DFT results

| formula | space group | method | unscreened Drude ħω_p [eV] | minimum Drude plasma frequency over polarization directions [eV] | lowest plasmon energy ħω_pl [eV] | −Re(ε)/Im(ε) at a wavelength of 633 nm | αs (opaque sample) [%] | light transmittance τv of a 10 nm layer [%] |
|---|---|---|---|---|---|---|---|---|
| orthorhombic Mg5Ag6Au | Immm | r2SCAN | 7.27 | 6.99 | 7.86 | 1.5 | 17 | 34 |